DFT results

1. Co5Pt3Ni2 (space group P2/m): LDA ⟨d_NN⟩ (Co site, 12-fold coordination) 2.548 angstrom
2. Pd3Co (space group C2/c): r2SCAN ⟨d_NN⟩ (Co site, 12-fold coordination) 2.716 angstrom
3. Co3Fe (space group C2/m): PBEsol ⟨d_NN⟩ (Co site, 12-fold coordination) 2.463 angstrom
4. CoCu2Al (space group P2/m): PBE ⟨d_NN⟩ (Co site, 12-fold coordination) 2.596 angstrom